First-principles data

Q: What does Stillinger-Weber (force field) give for HgCd2SeTe2 in I-4m2, #119?
A: The elastic stiffness constant C44 is 24.01 GPa, the νH is 0.305, the longitudinal sound speed in the polycrystalline material is 3.320 km/s, the polycrystalline shear wave velocity is 1.757 km/s and the Debye temperature from elastic constants is 184.8 K.

Task: estimate the PET-OMAD-S (machine-learned potential) result for Ru4GeSi3 in R3, #146.
Answer: elastic stiffness constant C44 77.23 GPa, νH 0.302, longitudinal sound speed in the polycrystalline material 5.864 km/s, polycrystalline shear wave velocity 3.120 km/s and Debye temperature from elastic constants 439.5 K